First-principles data

DFT (r2SCAN) predicts that an O vacancy holding one H (charge 0; as H on metal; the missing O was bonded to 2 In and 1 Ga; nearest metals Ga at 1.8 Å, In at 2.0 Å, In at 3.0 Å, Zn at 3.1 Å and In at 3.8 Å) in amorphous InGaZnO4 with a low mass density of 4.75 g cm⁻³ (remark: not checked against measurements; a learned potential made the glass; this form is never the stable one in HSE06) has a standard deviation of the complete electron paramagnetic resonance line shape from hyperfine coupling to indium, gallium and hydrogen nuclei of 663.5 mT, a standard deviation of the complete electron paramagnetic resonance line shape from hyperfine coupling to all indium, gallium and hydrogen nuclei but the single largest contributor of 2.7 mT and a spin participation ratio (as a fraction of a cell of about 170 atoms) of 0.020. LAK on r2SCAN geometries predicts that an O vacancy (charge +1; the missing O was bonded to 1 In and 2 Ga; nearest metals Ga at 1.7 Å, Ga at 1.9 Å, In at 2.6 Å, Ga at 3.1 Å and Zn at 3.4 Å) in a-InGaZnO (In:Ga:Zn = 2:1:2) (remark: not checked against measurements; a learned potential made the glass; this form is never the stable one in HSE06) has a standard deviation of the complete electron paramagnetic resonance line shape from hyperfine coupling to indium, gallium and hydrogen nuclei of 55.7 mT, a standard deviation of the complete electron paramagnetic resonance line shape from hyperfine coupling to all indium, gallium and hydrogen nuclei but the single largest contributor of 33.8 mT and a spin participation ratio (as a fraction of a cell of about 160 atoms) of 0.056. DFT (r2SCAN) predicts that an O vacancy holding one H (charge 0; as H on metal; the missing O was bonded to 3 Ga; nearest metals Ga at 2.2 Å, Ga at 2.4 Å, Ga at 2.6 Å, Ga at 3.1 Å and Ga at 3.3 Å) in a-Ga2O3 (remark: not checked against measurements; a learned potential made the glass; this form is never the stable one in HSE06) has a standard deviation of the complete electron paramagnetic resonance line shape from hyperfine coupling to indium, gallium and hydrogen nuclei of 181.0 mT, a standard deviation of the complete electron paramagnetic resonance line shape from hyperfine coupling to all indium, gallium and hydrogen nuclei but the single largest contributor of 2.7 mT and a spin participation ratio (as a fraction of a cell of about 180 atoms) of 0.014. LAK on r2SCAN geometries gives an O vacancy (charge +1; the missing O was bonded to 2 In and 2 Zn; nearest metals In at 2.0 Å, Zn at 2.0 Å, In at 2.5 Å, Zn at 2.6 Å and Zn at 3.5 Å) in a-InGaZnO (In:Ga:Zn = 1:1:2) (remark: not checked against measurements; a learned potential made the glass; this form is never the stable one in HSE06) a standard deviation of the complete electron paramagnetic resonance line shape from hyperfine coupling to indium, gallium and hydrogen nuclei of 492.6 mT, a standard deviation of the complete electron paramagnetic resonance line shape from hyperfine coupling to all indium, gallium and hydrogen nuclei but the single largest contributor of 6.3 mT and a spin participation ratio (as a fraction of a cell of about 160 atoms) of 0.034. HSE06 on r2SCAN geometries gives an O vacancy (charge +1; the missing O was bonded to 1 In and 3 Zn; nearest metals Zn at 1.7 Å, In at 1.8 Å, Zn at 2.2 Å, Zn at 2.7 Å and In at 3.2 Å) in amorphous InZnO_x (In/Zn = 1/2) (remark: not checked against measurements; a learned potential made the glass; it may ionize in a larger cell; this form is never the stable one in HSE06) a standard deviation of the complete electron paramagnetic resonance line shape from hyperfine coupling to indium, gallium and hydrogen nuclei of 222.3 mT, a standard deviation of the complete electron paramagnetic resonance line shape from hyperfine coupling to all indium, gallium and hydrogen nuclei but the single largest contributor of 22.1 mT and a spin participation ratio (as a fraction of a cell of about 160 atoms) of 0.063. DFT (r2SCAN) predicts that an O vacancy (charge +1; the missing O was bonded to 2 Ga and 1 Zn; nearest metals Ga at 1.6 Å, Zn at 2.0 Å, Ga at 2.5 Å, Zn at 2.9 Å and Ga at 3.1 Å) in amorphous GaZnO_x (Ga/Zn = 2/1) (remark: not checked against measurements; a learned potential made the glass; this form is never the stable one in HSE06) has a standard deviation of the complete electron paramagnetic resonance line shape from hyperfine coupling to indium, gallium and hydrogen nuclei of 99.4 mT, a standard deviation of the complete electron paramagnetic resonance line shape from hyperfine coupling to all indium, gallium and hydrogen nuclei but the single largest contributor of 4.3 mT and a spin participation ratio (as a fraction of a cell of about 170 atoms) of 0.031. LAK on r2SCAN geometries gives an O vacancy holding one H (charge 0; as H on metal; the missing O was bonded to 2 Ga and 1 Zn; nearest metals Ga at 1.9 Å, Ga at 2.0 Å, Zn at 2.3 Å, Ga at 3.2 Å and Ga at 3.3 Å) in amorphous Ga-Zn oxide (Ga:Zn = 5:1) (remark: not checked against measurements; a learned potential made the glass; it may ionize in a larger cell; this form is never the stable one in HSE06) a standard deviation of the complete electron paramagnetic resonance line shape from hyperfine coupling to indium, gallium and hydrogen nuclei of 201.2 mT, a standard deviation of the complete electron paramagnetic resonance line shape from hyperfine coupling to all indium, gallium and hydrogen nuclei but the single largest contributor of 2.8 mT and a spin participation ratio (as a fraction of a cell of about 170 atoms) of 0.018. DFT (r2SCAN) gives interstitial H (charge 0; as H on metal; nearest metals In at 2.3 Å, Ga at 2.3 Å, In at 2.4 Å, Ga at 2.4 Å and Ga at 2.9 Å) in a-InGaZnO (In:Ga:Zn = 2:2:1) (remark: not checked against measurements; a learned potential made the glass; this form is never the stable one in HSE06) a standard deviation of the complete electron paramagnetic resonance line shape from hyperfine coupling to indium, gallium and hydrogen nuclei of 32.6 mT, a standard deviation of the complete electron paramagnetic resonance line shape from hyperfine coupling to all indium, gallium and hydrogen nuclei but the single largest contributor of 25.0 mT and a spin participation ratio (as a fraction of a cell of about 170 atoms) of 0.025. DFT (r2SCAN) gives interstitial H (charge 0; as H on metal; nearest metals Zn at 1.8 Å, Zn at 1.8 Å, Zn at 2.9 Å, Zn at 3.1 Å and In at 3.6 Å) in amorphous InZnO_x (In/Zn = 1/1) (remark: not checked against measurements; a learned potential made the glass; this form is never the stable one in HSE06) a standard deviation of the complete electron paramagnetic resonance line shape from hyperfine coupling to indium, gallium and hydrogen nuclei of 15.8 mT, a standard deviation of the complete electron paramagnetic resonance line shape from hyperfine coupling to all indium, gallium and hydrogen nuclei but the single largest contributor of 9.1 mT and a spin participation ratio (as a fraction of a cell of about 160 atoms) of 0.045. HSE06 on r2SCAN geometries predicts that an O vacancy holding one H (charge 0; with one electron trapped on metals) in amorphous In-Zn oxide (In:Zn = 2:1) (remark: not checked against measurements; a learned potential made the glass; such forms are almost never the stable ones; most sites may ionize in a larger cell; some sites aren't minima in HSE06) has a standard deviation of the full EPR spectrum due to In, Ga and H hyperfine coupling, averaged over 4 sites of 346.4 mT, an rms width of the whole ESR spectrum from In, Ga and H hyperfine splittings (smallest of 4 sites) of 265.5 mT, a square root of the second central moment of the full In, Ga and H EPR hyperfine pattern, maximum over 4 sites of 482.5 mT and a 1σ spread of ΔB_rms for the full ESR pattern from In, Ga and H hyperfine splittings (4 sites) of 99.7 mT. LAK on r2SCAN geometries gives an O vacancy (charge +1; the missing O was bonded to 4 Zn; nearest metals Zn at 1.8 Å, Zn at 1.9 Å, Zn at 2.4 Å, Zn at 3.0 Å and Zn at 3.1 Å) in amorphous GaZnO_x (Ga/Zn = 1/5) (remark: not checked against measurements; a learned potential made the glass; this form is never the stable one in HSE06) a standard deviation of the complete electron paramagnetic resonance line shape from hyperfine coupling to indium, gallium and hydrogen nuclei of 0.4 mT, a standard deviation of the complete electron paramagnetic resonance line shape from hyperfine coupling to all indium, gallium and hydrogen nuclei but the single largest contributor of 0.2 mT and a spin participation ratio (as a fraction of a cell of about 150 atoms) of 0.061. DFT (r2SCAN) gives interstitial H (charge 0; as H on metal; nearest metals Zn at 1.6 Å, In at 2.2 Å, Ga at 2.5 Å, Ga at 3.1 Å and Ga at 3.2 Å) in a-InGaZnO (In:Ga:Zn = 1:3:2) (remark: not checked against measurements; a learned potential made the glass; the structure isn't a minimum in HSE06; this form is never the stable one in HSE06) a standard deviation of the complete electron paramagnetic resonance line shape from hyperfine coupling to indium, gallium and hydrogen nuclei of 7.7 mT, a standard deviation of the complete electron paramagnetic resonance line shape from hyperfine coupling to all indium, gallium and hydrogen nuclei but the single largest contributor of 5.0 mT and a spin participation ratio (as a fraction of a cell of about 170 atoms) of 0.080.